DFT results

* BuNH2 adsorbed on bare Cu(111), undissociated, 1.14 molecules/nm²: vdW-DF2 shortest bond from adsorbate N to surface Cu 2.23 angstrom